Computed values

At the HSE06 level, O_i in a-Ga-Zn-O (Ga:Zn = 2:1) (mean over sites) (remark: a learned potential made the glass; not checked against measurements; it may sooner change its charge at most sites; a lower hop is often missed) shows a lowest single-hop barrier (charge 0, the O-O bond passes to another pair of O) of 1.39 eV.